Relaxed structures from a DFT study of CF4 adsorbed on fluorinated rutile SnO2(110), with 4.7 terminal F and 4.7 bridging F per nm²

They can include metastable forms and reference structures, such as a clean host or a free molecule. Learned potentials proposed many of the starting structures, and made any amorphous part.

A slab (CF28O84Sn48), relaxed in r2SCAN+rVV10 with the first 78 atoms held:
161
Lattice="11.7086 0 0 4.0184 10.9974 0 0 0 31" pbc="T T F"
F 2.622 1.834 5.001
F 5.241 3.667 5.001
F 7.865 5.499 5.001
F 10.487 7.33 5.001
F 13.108 9.16 5.001
F 4.019 10.996 5
F 7.162 0.92 5.77
F 9.783 2.751 5.77
F 12.404 4.586 5.769
F 3.317 6.419 5.77
F 5.939 8.251 5.77
F 8.559 10.085 5.769
Sn 11.705 0.003 6.897
Sn 2.618 1.837 6.897
Sn 5.239 3.67 6.898
Sn 7.86 5.502 6.898
Sn 10.481 7.336 6.897
Sn 13.102 9.168 6.897
O 9.626 0.186 7.003
O 4.697 1.655 7.011
O 12.247 2.019 7.004
O 7.318 3.487 7.01
O 3.159 3.853 7.006
O 9.939 5.321 7.011
O 5.781 5.686 7.006
O 12.559 7.154 7.012
O 8.402 7.519 7.005
O 3.473 8.987 7.01
O 11.023 9.352 7.005
O 6.094 10.82 7.011
Sn 5.851 0.004 7.1
Sn 8.472 1.837 7.101
Sn 11.093 3.67 7.098
Sn 13.714 5.503 7.1
Sn 4.627 7.336 7.1
Sn 7.248 9.169 7.099
O 7.161 0.921 8.353
O 9.782 2.755 8.352
O 12.402 4.587 8.352
O 3.316 6.42 8.352
O 5.937 8.254 8.352
O 8.558 10.087 8.352
O 11.704 0.006 8.982
O 2.617 1.838 8.983
O 5.239 3.671 8.984
O 7.86 5.503 8.984
O 10.481 7.336 8.983
O 13.102 9.17 8.983
Sn 1.308 0.92 10.277
Sn 3.929 2.753 10.277
Sn 6.55 4.586 10.278
Sn 9.171 6.419 10.278
Sn 11.792 8.252 10.277
Sn 14.413 10.085 10.277
O 9.217 0.771 10.363
Sn 7.162 0.921 10.416
O 5.106 1.071 10.364
O 11.839 2.604 10.364
Sn 9.783 2.753 10.415
O 7.727 2.903 10.363
O 2.751 4.437 10.364
Sn 12.404 4.586 10.414
O 10.348 4.736 10.364
O 5.373 6.27 10.362
Sn 3.317 6.42 10.415
O 12.969 6.569 10.362
O 7.994 8.103 10.363
Sn 5.938 8.252 10.415
O 3.882 8.402 10.363
O 10.614 9.936 10.362
Sn 8.559 10.085 10.415
O 6.503 10.235 10.362
O 11.706 0.004 11.594
O 2.618 1.837 11.595
O 5.239 3.671 11.595
O 7.86 5.504 11.595
O 10.482 7.336 11.595
O 13.102 9.169 11.594
O 7.161 0.922 12.454
O 9.782 2.755 12.453
O 12.403 4.589 12.453
O 3.316 6.421 12.453
O 5.937 8.253 12.453
O 8.559 10.086 12.454
Sn 11.706 0.006 13.633
Sn 2.617 1.838 13.634
Sn 5.239 3.671 13.632
Sn 7.86 5.504 13.632
Sn 10.481 7.337 13.632
Sn 13.102 9.17 13.631
O 9.65 0.154 13.683
O 4.673 1.688 13.688
O 12.27 1.988 13.681
O 7.295 3.521 13.686
O 3.183 3.82 13.684
O 9.916 5.354 13.686
O 5.804 5.653 13.683
O 12.537 7.187 13.686
O 8.425 7.486 13.684
O 3.45 9.021 13.687
O 11.046 9.319 13.683
O 6.071 10.853 13.684
Sn 5.851 0.005 13.772
Sn 8.472 1.838 13.771
Sn 11.094 3.671 13.77
Sn 13.714 5.503 13.771
Sn 4.627 7.337 13.771
Sn 7.248 9.169 13.771
O 7.164 0.919 15.065
O 9.785 2.752 15.064
O 12.405 4.584 15.066
O 3.318 6.417 15.064
O 5.938 8.252 15.065
O 8.559 10.085 15.066
O 11.705 0.012 15.696
O 2.612 1.839 15.697
O 5.237 3.675 15.694
O 7.858 5.507 15.695
O 10.479 7.34 15.695
O 13.098 9.173 15.693
Sn 3.928 2.755 16.943
Sn 6.549 4.589 16.947
Sn 9.169 6.422 16.946
Sn 11.791 8.254 16.948
Sn 14.412 10.085 16.942
O 9.242 0.742 17.048
Sn 1.306 0.923 16.958
O 5.084 1.105 17.037
O 7.702 2.938 17.035
O 2.772 4.405 17.047
O 10.324 4.771 17.033
O 5.395 6.239 17.045
O 12.946 6.604 17.035
O 8.015 8.072 17.045
O 3.857 8.434 17.033
O 10.637 9.905 17.045
O 6.479 10.27 17.042
O 11.86 2.573 17.055
Sn 9.78 2.758 17.147
Sn 7.162 0.922 17.152
Sn 12.402 4.59 17.153
Sn 3.315 6.42 17.15
Sn 5.935 8.255 17.151
Sn 8.558 10.088 17.152
F 2.631 1.836 18.275
F 5.239 3.67 18.275
F 7.861 5.503 18.277
F 10.481 7.336 18.276
F 13.103 9.169 18.275
F 4.016 10.981 18.273
F 7.162 0.929 19.049
F 9.761 2.787 19.046
F 3.312 6.425 19.048
F 5.93 8.259 19.048
F 8.557 10.091 19.049
F 12.386 4.617 19.05
F 12.36 1.864 20.206
F 10.628 0.764 20.903
C 11.555 1.643 21.249
F 10.995 2.774 21.619
F 0.567 1.152 22.244

A slab (CF28O84Sn48), relaxed in r2SCAN+rVV10 with the first 78 atoms held:
161
Lattice="11.7086 0 0 4.0184 10.9974 0 0 0 31" pbc="T T F"
F 2.622 1.834 5.001
F 5.241 3.667 5.001
F 7.865 5.499 5.001
F 10.487 7.33 5.001
F 13.108 9.16 5.001
F 4.019 10.996 5
F 7.162 0.92 5.77
F 9.783 2.751 5.77
F 12.404 4.586 5.769
F 3.317 6.419 5.77
F 5.939 8.251 5.77
F 8.559 10.085 5.769
Sn 11.705 0.003 6.897
Sn 2.618 1.837 6.897
Sn 5.239 3.67 6.898
Sn 7.86 5.502 6.898
Sn 10.481 7.336 6.897
Sn 13.102 9.168 6.897
O 9.626 0.186 7.003
O 4.697 1.655 7.011
O 12.247 2.019 7.004
O 7.318 3.487 7.01
O 3.159 3.853 7.006
O 9.939 5.321 7.011
O 5.781 5.686 7.006
O 12.559 7.154 7.012
O 8.402 7.519 7.005
O 3.473 8.987 7.01
O 11.023 9.352 7.005
O 6.094 10.82 7.011
Sn 5.851 0.004 7.1
Sn 8.472 1.837 7.101
Sn 11.093 3.67 7.098
Sn 13.714 5.503 7.1
Sn 4.627 7.336 7.1
Sn 7.248 9.169 7.099
O 7.161 0.921 8.353
O 9.782 2.755 8.352
O 12.402 4.587 8.352
O 3.316 6.42 8.352
O 5.937 8.254 8.352
O 8.558 10.087 8.352
O 11.704 0.006 8.982
O 2.617 1.838 8.983
O 5.239 3.671 8.984
O 7.86 5.503 8.984
O 10.481 7.336 8.983
O 13.102 9.17 8.983
Sn 1.308 0.92 10.277
Sn 3.929 2.753 10.277
Sn 6.55 4.586 10.278
Sn 9.171 6.419 10.278
Sn 11.792 8.252 10.277
Sn 14.413 10.085 10.277
O 9.217 0.771 10.363
Sn 7.162 0.921 10.416
O 5.106 1.071 10.364
O 11.839 2.604 10.364
Sn 9.783 2.753 10.415
O 7.727 2.903 10.363
O 2.751 4.437 10.364
Sn 12.404 4.586 10.414
O 10.348 4.736 10.364
O 5.373 6.27 10.362
Sn 3.317 6.42 10.415
O 12.969 6.569 10.362
O 7.994 8.103 10.363
Sn 5.938 8.252 10.415
O 3.882 8.402 10.363
O 10.614 9.936 10.362
Sn 8.559 10.085 10.415
O 6.503 10.235 10.362
O 11.706 0.004 11.594
O 2.618 1.837 11.595
O 5.239 3.671 11.595
O 7.86 5.504 11.595
O 10.482 7.336 11.595
O 13.102 9.169 11.594
O 7.162 0.921 12.454
O 9.783 2.754 12.454
O 12.404 4.587 12.453
O 3.317 6.42 12.454
O 5.938 8.253 12.454
O 8.559 10.086 12.454
Sn 11.705 0.004 13.633
Sn 2.619 1.838 13.631
Sn 5.239 3.671 13.633
Sn 7.86 5.503 13.633
Sn 10.481 7.336 13.631
Sn 13.103 9.169 13.632
O 9.649 0.154 13.682
O 4.675 1.688 13.684
O 12.271 1.986 13.686
O 7.295 3.521 13.685
O 3.184 3.82 13.684
O 9.916 5.354 13.684
O 5.804 5.653 13.685
O 12.537 7.187 13.685
O 8.425 7.486 13.684
O 3.45 9.019 13.682
O 11.047 9.318 13.686
O 6.071 10.853 13.686
Sn 5.851 0.005 13.772
Sn 8.472 1.837 13.772
Sn 11.093 3.67 13.771
Sn 13.715 5.503 13.771
Sn 4.627 7.336 13.772
Sn 7.248 9.169 13.772
O 7.162 0.921 15.066
O 9.783 2.754 15.066
O 12.404 4.587 15.064
O 3.317 6.42 15.066
O 5.937 8.253 15.066
O 8.559 10.086 15.065
O 11.702 0.002 15.695
O 2.622 1.84 15.692
O 5.24 3.671 15.696
O 7.86 5.503 15.696
O 10.479 7.334 15.693
O 13.105 9.171 15.695
Sn 1.31 0.923 16.938
Sn 3.93 2.755 16.949
Sn 6.55 4.587 16.948
Sn 9.17 6.419 16.948
Sn 11.79 8.251 16.939
O 9.242 0.738 17.047
O 5.083 1.104 17.043
O 11.862 2.573 17.038
O 7.704 2.936 17.044
O 2.775 4.404 17.042
O 10.325 4.77 17.041
O 5.395 6.238 17.044
O 12.946 6.601 17.039
O 8.017 8.07 17.041
O 3.858 8.436 17.048
O 10.636 9.903 17.038
Sn 14.412 10.085 16.958
O 6.481 10.268 17.039
Sn 7.162 0.92 17.153
Sn 9.784 2.754 17.153
Sn 12.404 4.587 17.151
Sn 3.316 6.42 17.153
Sn 5.938 8.253 17.153
Sn 8.559 10.086 17.151
F 0.009 0.013 18.27
F 2.617 1.837 18.274
F 5.24 3.671 18.279
F 7.86 5.503 18.279
F 10.482 7.337 18.274
F 13.089 9.161 18.271
F 9.786 2.761 19.05
F 12.404 4.587 19.048
F 8.56 10.085 19.049
F 7.16 0.92 19.05
F 3.316 6.416 19.05
F 5.945 8.254 19.05
F 15.041 9.21 20.353
F 13.817 10.993 20.354
C 14.722 10.302 21.041
F 0.075 0.046 21.214
F 14.221 9.958 22.21

A slab (CF28O84Sn48), relaxed in r2SCAN+rVV10 with the first 78 atoms held:
161
Lattice="11.7086 0 0 4.0184 10.9974 0 0 0 31" pbc="T T F"
F 2.622 1.834 5.001
F 5.241 3.667 5.001
F 7.865 5.499 5.001
F 10.487 7.33 5.001
F 13.108 9.16 5.001
F 4.019 10.996 5
F 7.162 0.92 5.77
F 9.783 2.751 5.77
F 12.404 4.586 5.769
F 3.317 6.419 5.77
F 5.939 8.251 5.77
F 8.559 10.085 5.769
Sn 11.705 0.003 6.897
Sn 2.618 1.837 6.897
Sn 5.239 3.67 6.898
Sn 7.86 5.502 6.898
Sn 10.481 7.336 6.897
Sn 13.102 9.168 6.897
O 9.626 0.186 7.003
O 4.697 1.655 7.011
O 12.247 2.019 7.004
O 7.318 3.487 7.01
O 3.159 3.853 7.006
O 9.939 5.321 7.011
O 5.781 5.686 7.006
O 12.559 7.154 7.012
O 8.402 7.519 7.005
O 3.473 8.987 7.01
O 11.023 9.352 7.005
O 6.094 10.82 7.011
Sn 5.851 0.004 7.1
Sn 8.472 1.837 7.101
Sn 11.093 3.67 7.098
Sn 13.714 5.503 7.1
Sn 4.627 7.336 7.1
Sn 7.248 9.169 7.099
O 7.161 0.921 8.353
O 9.782 2.755 8.352
O 12.402 4.587 8.352
O 3.316 6.42 8.352
O 5.937 8.254 8.352
O 8.558 10.087 8.352
O 11.704 0.006 8.982
O 2.617 1.838 8.983
O 5.239 3.671 8.984
O 7.86 5.503 8.984
O 10.481 7.336 8.983
O 13.102 9.17 8.983
Sn 1.308 0.92 10.277
Sn 3.929 2.753 10.277
Sn 6.55 4.586 10.278
Sn 9.171 6.419 10.278
Sn 11.792 8.252 10.277
Sn 14.413 10.085 10.277
O 9.217 0.771 10.363
Sn 7.162 0.921 10.416
O 5.106 1.071 10.364
O 11.839 2.604 10.364
Sn 9.783 2.753 10.415
O 7.727 2.903 10.363
O 2.751 4.437 10.364
Sn 12.404 4.586 10.414
O 10.348 4.736 10.364
O 5.373 6.27 10.362
Sn 3.317 6.42 10.415
O 12.969 6.569 10.362
O 7.994 8.103 10.363
Sn 5.938 8.252 10.415
O 3.882 8.402 10.363
O 10.614 9.936 10.362
Sn 8.559 10.085 10.415
O 6.503 10.235 10.362
O 11.706 0.004 11.594
O 2.618 1.837 11.595
O 5.239 3.671 11.595
O 7.86 5.504 11.595
O 10.482 7.336 11.595
O 13.102 9.169 11.594
O 7.161 0.922 12.454
O 9.782 2.755 12.453
O 12.403 4.588 12.453
O 3.316 6.421 12.453
O 5.937 8.254 12.454
O 8.557 10.087 12.454
Sn 11.705 0.005 13.631
Sn 2.618 1.838 13.632
Sn 5.239 3.671 13.632
Sn 7.86 5.504 13.632
Sn 10.482 7.337 13.634
Sn 13.101 9.169 13.633
O 9.649 0.154 13.683
O 4.673 1.688 13.686
O 12.27 1.987 13.682
O 7.295 3.521 13.686
O 3.183 3.82 13.683
O 9.916 5.354 13.688
O 5.804 5.653 13.683
O 12.537 7.187 13.684
O 8.426 7.486 13.684
O 3.449 9.02 13.687
O 11.046 9.319 13.681
O 6.071 10.853 13.686
Sn 5.85 0.005 13.771
Sn 8.472 1.838 13.771
Sn 11.093 3.671 13.771
Sn 13.714 5.503 13.77
Sn 4.627 7.337 13.771
Sn 7.249 9.169 13.772
O 7.163 0.919 15.064
O 9.784 2.751 15.065
O 12.405 4.586 15.065
O 3.317 6.419 15.065
O 5.94 8.25 15.065
O 8.561 10.083 15.066
O 11.703 0.01 15.693
O 2.615 1.841 15.695
O 5.237 3.674 15.695
O 7.857 5.507 15.694
O 10.481 7.343 15.697
O 13.096 9.172 15.695
Sn 1.307 0.923 16.948
Sn 3.927 2.756 16.946
Sn 6.548 4.588 16.948
Sn 9.17 6.42 16.944
Sn 14.414 10.087 16.942
O 9.237 0.738 17.049
O 5.081 1.105 17.032
O 11.861 2.572 17.046
O 7.704 2.939 17.035
O 2.773 4.407 17.045
O 10.323 4.768 17.037
O 5.394 6.238 17.045
O 12.944 6.603 17.04
O 8.017 8.073 17.047
Sn 11.79 8.255 16.958
O 3.861 8.436 17.033
O 6.478 10.269 17.036
Sn 7.159 0.925 17.147
O 10.638 9.906 17.055
Sn 9.782 2.754 17.152
Sn 12.402 4.589 17.151
Sn 3.315 6.423 17.151
Sn 5.938 8.254 17.151
Sn 8.557 10.088 17.153
F 11.704 0.004 18.275
F 2.619 1.838 18.277
F 5.239 3.67 18.277
F 7.861 5.503 18.276
F 10.479 7.325 18.276
F 13.124 9.158 18.271
F 7.136 0.957 19.046
F 9.775 2.756 19.049
F 12.399 4.591 19.049
F 3.312 6.43 19.048
F 5.934 8.259 19.048
F 8.539 10.111 19.051
F 11.145 9.211 20.214
F 12.814 10.443 20.841
C 11.681 9.882 21.236
F 10.838 10.803 21.648
F 11.932 9.032 22.218
